Computed values

| formula | symmetry | case | method | remark | result |
|---|---|---|---|---|---|
| paratellurite (TeO2) | - | O-site C (C_{O}) | HSE06 | this charge state isn't settled | r_min(C–O), charge state q = +4 1.23 Å; carbon displacement from the lattice site in the +4 charge state 1.24 Å; r_min(C–O), charge state q = +2 1.18 Å; carbon displacement from the lattice site in the +2 charge state 0.57 Å; r_min(C–O), charge state q = 0 1.21 Å; carbon displacement from the lattice site in the 0 charge state 0.14 Å |
| MoOBr3* → MoBr3* + O* on the Si-terminated Mo3Si(110) surface | - | - | harmonic transition-state theory on optB88-vdW//rev-vdW-DF2 | the same calculation in rev-vdW-DF2 missed its lab check on barriers | log10(k_1/s⁻¹), forward step, T = 200 °C 4.5; log10(k_1/s⁻¹), forward step, T = 300 °C 6.1; log10(k_1/s⁻¹), forward step, T = 400 °C 7.2; log10 of the reverse rate constant in s⁻¹ at 300 °C, per site at unit coverages 4.4 |
| reaction of adsorbed MoF with adsorbed H to give adsorbed Mo and adsorbed HF on the (110) surface of molybdenum | - | - | harmonic transition-state theory on optB88-vdW//rev-vdW-DF2 | the same calculation in rev-vdW-DF2 missed its lab check on barriers; the saddle is only one stage's, and another may be higher; DFT didn't follow the whole path | log10 of the forward rate constant in s⁻¹ at 200 °C, per site at unit coverages -7.0; log10 of the forward rate constant in s⁻¹ at 300 °C, per site at unit coverages -3.3; log10 of the forward rate constant in s⁻¹ at 400 °C, per site at unit coverages -0.8; log10 of the reverse rate constant in s⁻¹ at 300 °C, per site at unit coverages 12.4 |
| m-HfO2 | - | Ir in an interstitial position (Ir_{i}), total magnetization (μB): 0 for q = +3, 1 for q = +2 | r2SCAN | a lower electronic state was found; the host also self-traps holes; such barriers missed their lab check, and real ones can be far lower | classical hole trapping barrier from configuration-coordinate potential energy curves, defect charge +2 before capture 0.07 eV; Marcus barrier for hole capture in charge state +2 0.09 eV |
| bare Ru(0001) slab | - | C atom (bonded to 3 H and C; one of 3 alike) of intact adsorbed NEt3, at a coverage of 0.99/nm² | r²SCAN on r²SCAN+rVV10 geometries | the hole is probably overscreened in this small cell; a charge-transfer final state, so the main line may lie higher | C Bader charge (core-hole state, incl. hole charge) -1.10 e; gain in QTAIM electron population of the adsorbate due to the core hole (exaggerates the charge transfer) 0.45 |
| substitutional P at the Mo site 0.1 Å below the Mo/Si-terminated (110) surface of tetragonal MoSi2 | - | P moves off-site on relaxation | rev-vdW-DF2 | metastable, as the impurity lies lower away from the site | P height above the topmost atoms of the clean surface 1.22 Å; P displacement from the ideal lattice site 1.73 Å; shortest P–Si distance 2.18 Å; Bader charge on P -0.93 e; maximum host-atom displacement 0.48 Å |
| coupled transfer of 2 e⁻ and 2 H⁺ to the [SnF(OH)4(H2O)]⁻ anion in water to form [SnF(OH)2]⁻ plus 3 H2O | - | - | DLPNO-CCSD(T)/CBS//B3LYP-D4 plus ωB97M-V/SMD solvation with no outer waters | the same calculation in ωB97M-V/SMD missed its lab check; the method's mean absolute error on like measurements is 0.29 V | E°_red (vs. SHE) 0.24 V |
| TiN(111), with a full layer of NH in the places of the next N | - | band of the skeletal bend at NH bonded to three Ti (mixed with the antisymmetric Ti-N stretch of NH bonded to three Ti; Ti-N stretch of NH bonded to three Ti; 21 modes per cell), 0.9 nm² cell | r²SCAN+rVV10 | an idealized termination; less sure, as it couples to atoms that were held | participation of the named motion in the band 64 % |
| amorphous indium-gallium oxide (1:5 In:Ga) | - | In atom (neighbours O at 2.00, 2.08, 2.08, 2.09 and 2.64 Å; nearest metal Ga at 3.10 Å; 6.16 Å from the defect) at an O vacancy (charge +1; the missing O was bonded to 3 Ga; nearest metals Ga at 1.7 Å, Ga at 2.7 Å, Ga at 2.7 Å, Ga at 3.2 Å and Ga at 3.3 Å) | r2SCAN | not checked against measurements; a learned potential made the glass; this method's Ga and In couplings were 30 to 70% too small in two measured radicals; the isotropic part lacks core polarization; this form is never the stable one in HSE06 | ¹¹⁵In isotropic hyperfine coupling constant 38.8 MHz; ¹¹⁵In hyperfine interaction along the principal axis of weakest coupling 38.5 MHz; middle eigenvalue of the In-115 hyperfine matrix (ordered by magnitude) 38.8 MHz; ¹¹⁵In hyperfine coupling tensor principal component (largest in magnitude) 39.0 MHz |
| InGaZnO4 in the amorphous phase | - | In atom (bonded to 5 O; to 6 O without the defect; 2.41 Å from the defect) at an O vacancy (charge 0; the missing O was bonded to 1 In, 1 Ga and 1 Zn; nearest metals Ga at 1.7 Å, Zn at 1.8 Å, In at 2.4 Å, Zn at 3.2 Å and In at 3.4 Å) | LAK on r²SCAN geometries | such values missed their lab check, which had only other elements; a learned potential made the glass | C_Q (e²qQ/h) of ¹¹⁵In -150 MHz |
| stack of monoclinic HfO2(001) between TaC(001) electrodes | - | interface number 1 | r2SCAN | one small model of the interface; the same calculation in HSE06 failed its lab check | metal–dielectric conduction band offset (CBO) relative to E_F 0.58 eV |
| the gas-phase reaction Mg(tBu)Cl → MgCl + tBu | - | - | PBE0-D3(BJ) | - | Mg-C internuclear distance to the outgoing ligand in the undissociated reactant 2.111 Å; Wiberg-Mayer bond order to the leaving group (total) 0.53; relaxed force constant of the breaking bond 142 N/m; net charge on the dissociating ligand in the undissociated reactant from Bader analysis -0.70 e; electronic dissociation energy to unrelaxed fragments 228 kJ mol⁻¹ |
| gas-phase dissociative electron attachment e⁻ + PH2(NHtBu) → PH(NHtBu) + H⁻ | - | - | r²SCAN-D4//ωB97X-D3(BJ) | not checked against measurements | thermochemical threshold E_th(0 K) 2.35 eV |
| regular Si-Si bond with added H near the interface of Si4O5N2 on Si(001) | - | 1.0 Å on the silicon side of interface no. 1 | HSE06 | one site in one model; the passivant doesn't stay bonded at the defect; not checked against measurements | energy released on trapping interstitial hydrogen from 5.5 Å inside the silicon (positive if bound, Fermi energy at the silicon valence band top) 0.97 eV; binding energy E_b vs. H_i located 5.5 Å into the Si (E_F at mid-gap of Si, positive = bound) 0.97 eV |
| gaseous Ni(CO)3(NCMe) | - | name: (acetonitrile)tricarbonylnickel | PBE0-D3(BJ)//ωB97X-D3(BJ) | not checked against measurements | vertical detachment energy of the anion (weakly bound fragments) 1.74 eV |
| wurtzite GaN with B on 12.5% of the cation sites | - | stress-free, one quasi-random Ga42B6N48 cell, single domain | PBEsol | not checked against measurements | elastic stiffness coefficient c11 (Voigt notation) 372 GPa; elastic stiffness coefficient c12 (Voigt notation) 134 GPa; elastic stiffness coefficient c13 (Voigt notation) 101 GPa; elastic stiffness coefficient c33 (Voigt notation) 402 GPa; elastic stiffness coefficient c44 (Voigt notation) 101 GPa |
| Al3Nb intermetallic | I4/mmm, tetragonal | off-center Cl_Nb, tetragonal D0_22-ordered, space group I4/mmm (No. 139) | r²SCAN + defect scattering theory | not checked against measurements; only the initial slope, as a whole at.% may add far less | orientationally averaged specific residual resistivity (dilute limit) 118 μΩ cm per at.%; a-axis residual resistivity per atomic percent in the dilute limit 133 μΩ cm per at.%; residual resistivity increase per at.% of defects along [001], dilute limit 87.8 μΩ cm per at.% |
| lutetium platinum germanide (LuPtGe) | Pnma, orthorhombic | after r2SCAN structural relaxation, unit cell with b < a < c | r²SCAN + Boltzmann transport with a constant mean free path | not checked against measurements | orbital contribution to the transverse MR ratio (3-axis avg., B·λ = 100 T·nm) 2.2 %; orbital contribution to the transverse MR ratio (3-axis avg., B·λ = 1000 T·nm) 47 %; orbital Δρ_∥/ρ_0 averaged over three axes at Bℓ = 100 T·nm 1.3 %; orbital Δρ_∥/ρ_0 averaged over three axes at Bℓ = 1000 T·nm 24 % |
| Pca2_1 ZrO2 (100) slab in vacuum (6 cation layers) | - | c is the polar axis, O adatoms bound as peroxide, 2 per 26 Å² on each surface | r²SCAN+rVV10 | not checked against measurements | polar displacement ratio u_mid/u_bulk (mid-film component along u_bulk) 85 %; in-plane cation–anion polar displacement magnitude δ_∥ at the film center 0.247 Å; out-of-plane cation–anion polar displacement magnitude δ_⊥ at the film center 0.000 Å |
| the reaction MoO2NCl* → MoO2N* + Cl* on Mo/N-terminated β-Mo2N(001) | - | - | r²SCAN+rVV10//rev-vdW-DF2 | this method puts whole depositions too far uphill | reaction energy at infinite separation of the adsorbed species -0.13 eV |
| clean TiO2 anatase (101) | - | ordered monolayer of the carboxylic acid C5H10O2 (R-COOH → RCOO* + H*, R = butyl, H* on a surface anion), coverage 5.17 molecules nm⁻², 2 per surface cell | rev-vdW-DF2 | protons moved, so the layer isn't quite the equation's product | n(gauche) for the tail bonds 0 per cell; mean number of surface anchoring bonds 1 per molecule; mean d(O_mol–Ti_surf) 2.06 Å |
| near-interfacial V_O in an amorphous HfO2/InGaZn4O7 bilayer, both layers amorphous | - | 5.4 Å into the amorphous HfO2 from interface 1, total charge 0, reaction: the O vacancy + H2 → 2 H on its cations | r2SCAN | one path at one site in one model; only H's modes are counted, with one too many at the saddle; not checked against measurements | ΔE_ZPE‡ (forward, H) -0.094 eV; zero-point energy contribution to the forward reaction barrier for deuterium -0.067 eV; zero-point energy correction to the reverse barrier for hydrogen -0.078 eV; zero-point energy correction to the reverse barrier for deuterium -0.055 eV; ΔE_ZPE (reaction, H) -0.016 eV; zero-point energy contribution to ΔE of reaction, with deuterium -0.011 eV |
| corundum (Al2O3) | - | Pd in an interstitial position (Pd_{i}), in the lowest-energy configuration along its migration path | HSE06 | not checked against measurements | minimum principal component of the elastic dipole tensor for q = 0 (positive = expansive) 24.1 eV; P_2 (q = 0), elastic dipole tensor eigenvalue with P_1 ≤ P_2 ≤ P_3 (positive for expansion) 29.8 eV; P_1 in the 0 charge state (elastic dipole principal values ordered P_1 ≥ P_2 ≥ P_3, positive for dilatation of the crystal) 34.9 eV |
| Al2O3/SiO2 on Si(001) | - | Si dangling bond (backed by three Si) (charge 0; spin moment 1 μB; 0.7 Å into the Si from the Si/SiO2 interface at the channel's lower face; nearest its centre are Si at 0.0 Å, Si at 2.3 Å and Si at 2.3 Å) in a stack | PBEsol on HSE06 geometries | atoms' shifts narrowly missed their lab check; one small model of the interface | defect-induced Si 2p core-level binding-energy shift without final-state effects, for an individual atom 0.0 Å from the defect centre 0.29 eV; defect-induced Si 2p BE shift without final-state effects (mean of 2 atoms 2.3 Å from the defect center) 0.07 eV; defect-induced Si 2p core-level binding-energy shift without final-state effects, for an individual atom 2.4 Å from the defect centre 0.05 eV; defect-induced O 1s core-level binding-energy shift without final-state effects, for an individual atom 3.4 Å from the defect centre 0.00 eV; defect-induced Si 2p core-level binding-energy shift without final-state effects, for an individual atom 3.4 Å from the defect centre 0.04 eV; defect-induced Si 2p core-level binding-energy shift without final-state effects, for an individual atom 3.5 Å from the defect centre 0.04 eV |
| surface reaction Co(PF2)(PF3)2_ads → Co(PF3)2_ads + PF2_ads at the Al/Co-terminated (110) surface of CoAl | - | - | RPBE//rev-vdW-DF2 | the program warned about an electronic state; no saddle, as the path falls straight to the products | barrier along the proposed path, relative to the adsorbed reactant 0.22 eV |
| gaseous CHCl3⁺ | - | doublet, cation of: trichloromethane | ωB97X-D3(BJ) | - | lowest spin population on an individual chlorine atom from Hirshfeld analysis -0.01; highest Hirshfeld atomic spin density on any Cl atom 0.49 |
| beta-SiC | - | Si-site Y (Y_{Si}), charge -1, defect conc. 1E20 cm-3, w/o free-carrier scattering | HSE06 (partly with r²SCAN force constants) + T-matrix and Boltzmann transport | the same calculation in r2SCAN missed its lab check on dopants that give free carriers; the defect's scattering is probably a little low; from a small supercell, whose images affect the defect strongly | average rate of phonon scattering by defects at 2 THz 1.3 ns⁻¹; average rate of phonon scattering by defects at 3 THz 20 ns⁻¹; average rate of phonon scattering by defects at 4 THz 650 ns⁻¹; average rate of phonon scattering by defects at 6 THz 100 ns⁻¹; average rate of phonon scattering by defects at 8 THz 110 ns⁻¹; average rate of phonon scattering by defects at 12 THz 69 ns⁻¹ |
| single Fe atom on freestanding pristine graphene | - | - | rev-vdW-DF2 on r²SCAN+rVV10 geometries | the same calculation in r2SCAN+rVV10 missed its lab check | E_b at the lowest-energy site, relative to the free atom (positive = bound) 0.54 eV; E_TS − E_free atom for penetration through the sheet 5.94 eV |
| non-crystalline In–Ga–Zn oxide with [In]:[Ga]:[Zn] = 1:3:2 | - | O atom (bonded to 2 In and 1 Zn; 2.74 Å from the defect) at an O vacancy holding two H (charge 0; as two H on metals; the missing O was bonded to 2 Ga and 1 Zn; nearest metals Ga at 1.7 Å, Zn at 2.0 Å, Ga at 2.0 Å, Ga at 3.1 Å and In at 3.4 Å) | r2SCAN | such values missed their lab check; a learned potential made the glass | ¹⁷O quadrupolar coupling constant C_Q -1.90 MHz; quadrupolar asymmetry 0.86 |
| reaction cyclo[CCHCHCHCH]* → cyclo[CCCHCHCH]* + H* on Al-terminated RuAl(100) | - | - | r²SCAN+rVV10//rev-vdW-DF2 | the same calculation in rev-vdW-DF2 missed its lab check | intrinsic activation energy of the surface step, from the adsorbed reactant 1.61 eV |
| hafnium zirconium oxide (HfZrO4) | Pc, monoclinic | O-site F neighboring a missing O atom (F_{O}–v_{O}), polar orthorhombic phase, Hf and Zr in alternate (001) planes, charge 0, spin 1/2, on the O site with 2 Hf and 1 Zr at a mean 2.11 Å and the O site with 2 Hf and 2 Zr at a mean 2.19 Å, about C1 symmetry, nucleus: Zr with 6 O at 2.07 to 2.25 Å, with the most spin | r²SCAN on HSE06 geometries | hardly checked against measurements for such a metal; the orbital term is left out, and may be large; the isotropic part lacks core polarization; in a test radical the isotropic part was over 25% off the all-electron value | Zr-91 spin-dipolar hyperfine constant A_dip (A∥ = A_iso + 2A_dip) -8.54 MHz |
| the gas-phase dissociative ionization e⁻ + B(O)H → BO⁺ + H + 2 e⁻ | - | - | PBE0-D3(BJ)//ωB97X-D3(BJ) | not checked against measurements | thermochemical threshold E_th(0 K) 17.86 eV |